First-principles data

Within ωB97M-V/C-PCM//B3LYP-D4, aqueous-phase B–O bond scission by H2O, assisted by H3PO4, in the BF2–OSi(OH)3 cluster model of borosilicate glass (3 extra explicit H2O, [etchant] = 1 M, associative pathway) (remark: this method missed its lab check; the change with temperature is unreliable; a deeper minimum may come first, from which it would be higher) is found to have a log₁₀(k_TST/s⁻¹) per bond (80 °C, [etchant] = 1 M) of 6.8. F⁻ attack on a SiH2(GeH3)-OH cluster representing SiGe with Si–O bond rupture in aqueous medium (3 extra explicit H2O, [etchant] = 1 M, associative pathway) was studied in DLPNO-CCSD(T)/CBS//B3LYP-D4 plus ωB97M-V/SMD solvation (remark: this method missed its lab check; the change with temperature is unreliable; rough, as its top isn't a saddle), where its log₁₀(k_TST/s⁻¹) per bond (80 °C, [etchant] = 1 M) equals -1.1.